Formula  Case  Theory  Remark  Result
interstitial H at the metastable form of the coincidence interface of Si-terminated NiSi2(111) with N-terminated TiN(111)  one solute atom per 0.88 nm², matched at 7:12 surface cells, rotated by 10.9°, TiN strained by -2.8% and -2.8%  GGA-PBEsol  not checked against measurements; an idealized interface, with no sites tried inside the TiN; the clean interface may be only metastable  segregation energy from an interstitial site in bulk NiSi2 (negative if bound) (most stable site) -1.58 eV
interstitial B at the Σ5 (310)[001] symmetric tilt grain boundary in fluorite NiSi2  1 solute atom per 0.92 nm²  RPBE  not checked against measurements  segregation energy from an interstitial site in bulk NiSi2 (negative if bound) (most stable site) -2.95 eV
interstitial F at the metastable form of the coincidence interface of Si-terminated NiSi2(111) with O-terminated α-quartz SiO2(0001)  most stable interstitial site, one solute atom per 0.88 nm², matched at 7:4 surface cells, rotated by 19.1°, SiO2 strained by 2.4% and 2.4%  r²SCAN  not checked against measurements; an idealized interface, with no sites tried inside the SiO2; the partner has distorted; the clean interface may be only metastable  segregation energy from an interstitial site in bulk NiSi2 (negative if bound) -4.01 eV